Compound; System; Method; Remark; Result
rhombohedral-stacked WS2 bilayer in the AbA BcB configuration; at 4 GPa vertical pressure, sites listed from the bottom up, capitals for anions; rev-vdW-DF2; "not checked against measurements; sensitive to the choice of valence shells"; interlayer separation measured between the facing planes of atoms 2.727 Å
a parallel bilayer of BN in Ab Bc stacking; under a vertical pressure of 1 GPa, sites lettered from the bottom, anions in capitals; DFT-LDA; not checked against measurements; "interlayer separation measured between the facing planes of atoms 3.132 Å; potential step (top vacuum minus bottom vacuum) 188.3 mV; in-plane rigid-layer mode frequency 42.8 cm⁻¹; rigid-layer compressional mode frequency 99.0 cm⁻¹; avg. ESP at upper-layer atoms minus avg. ESP at lower-layer atoms 183.1 mV"
double-layer α-In2Se3 with an AcBbA lower layer (4-fold side up) and a BcCaB upper layer (4-fold side down); at 8 GPa vertical pressure, sites listed from the bottom up, capitals for anions; optB86b-vdW; "not checked against measurements; a layer's own planes slip at some shifts, so it may keep its form only by symmetry; the stacking is a saddle in r2SCAN+rVV10 once the layers' own planes may shear; sensitive to the choice of valence shells"; interlayer separation measured between the facing planes of atoms 2.358 Å